Calculated properties

## stepped silicon (001)-(2×1) surface, nonrebonded SB edge structure, all other surface sites capped by H, reaction SiH2Cl* + H* → SiH2* + HCl(g) (elimination from an adsorbed fragment; the group's Cl leaves with the other site's H) at two neighbouring atoms of a step's edge (Si-SiH2Cl and Si-H), 4.73 nm² surface cell
RPBE//r²SCAN+rVV10 results
remark: not checked against measurements; a lower path may exist; the path ends above the lowest product, and the step's own rise may be far lower; the path's product lies well above the lowest
E_a,overall incl. desorption (largest energy increase from any state to a later one): 2.68 eV

## CH2CCH2/Cl-covered δ-Ni2Si(100) (b < a < c, Ni-terminated, 1.9 Cl/nm²), surface cell area 1.05 nm²
RPBE//rev-vdW-DF2 results
remark: the same calculation in rev-vdW-DF2 missed its lab check on clean surfaces; the layer rearranges into a higher form than its reference, and a lower one may exist
binding energy to the surface (negative if bound): -0.56 eV
change in adsorbate binding energy from the clean surface (positive = weakened, negative = strengthened): 0.32 eV

## tantalum(III) nitride (P-6m2), beryllium-for-nitrogen substitution (BeN)
RPBE on r²SCAN geometries results
remark: not checked against measurements; may not be converged with the cell's size
defect formation energy of dissolved Be, chemical potentials set by bulk Be and N2: 5.45 eV

## alpha-gallia (R-3c), selenium-for-oxygen substitution (SeO)
r²SCAN with HSE06 band edges results
remark: an unsure finite-size correction; the host's gap may be too narrow
(6+/5+) charge transition level above the VBM: 0.74 eV
(6+/5+) charge transition level below the CBM: 3.90 eV
(5+/4+) charge transition level above the VBM: 1.39 eV
(5+/4+) charge transition level below the CBM: 3.25 eV
(4+/0) charge transition level above the VBM: 2.08 eV
(4+/0) charge transition level below the CBM: 2.56 eV

## amorphous oxide of Ga and Zn in the atomic ratio 1:1, Ga atom (neighbours O at 1.83, 1.84, 1.88 and 1.95 Å; nearest metal Zn at 3.08 Å; 2.71 Å from the defect) at an O vacancy (charge +2; the missing O was bonded to 2 Ga and 1 Zn; nearest metals Ga at 1.9 Å, Zn at 2.0 Å, Ga at 2.7 Å, Ga at 3.3 Å and Zn at 3.4 Å)
HSE06 ΔSCF on r²SCAN geometries results
remark: not checked against measurements; a learned potential made the glass; without the cell's charged background, about 0.2 eV higher per unit of positive charge
Ga 2p binding energy relative to the average for gallium in the defect-free film: 0.79 eV

## thermal ALD of ZrAl3 on Al-terminated D023-ZrAl3(110) from ZrCpCl3, then Al(CH3CH(CH2)CH3)3, doses: 10 Pa for 2 s then 100 Pa for 10 s, with 5 s purges
a mean-field microkinetic model on RPBE//rev-vdW-DF2 (worse than guessing on published processes) results
remark: this model missed its lab check; the model has no sink for the precursor's carbon, so any that stays limits growth; no growth of ZrAl3, with solid Al4C3 favoured; that may be false, as this functional puts deposition too far uphill; the co-reactant alone keeps depositing its own metal; not yet steady
net growth per cycle of aluminum at a deposition temperature of 300 °C: 0.21 atoms/nm²
net growth per cycle of zirconium at a deposition temperature of 300 °C: 0.00 atoms/nm²

## molybdenum mononitride (Pnma), chromium-for-molybdenum substitution (CrMo)
r²SCAN results
Bader charge on Cr: 1.45 e
magnetic moment on the Cr atom: 2.08 μB
relaxation volume ΔV_rel: -2.6 Å^3
minimum Cr-N distance: 2.09 Å

## zinc-blende GaP (F-43m), Cl migration by the interstitial mechanism, path: the lowest for long-range travel, charge -1
HSE results
remark: not checked against measurements
barrier height for migration: 0.67 eV